First-principles data

1. Co3SnB(111) surface (Pm-3m), outermost layer B, subsurface Co3Sn: r2SCAN work function 4.97 eV
2. Hf3Ti3NiSb2(0001) surface (P-62m), outermost layer Hf3Ni, subsurface Ti3Sb2: r2SCAN work function 3.67 eV
3. WCoB (Pnma), (100) surface, ending in B over Co: r2SCAN work function 5.35 eV
4. Ba3Au2In4(20-1) surface (C2/m), outermost layer Ba, subsurface In: r2SCAN work function 2.89 eV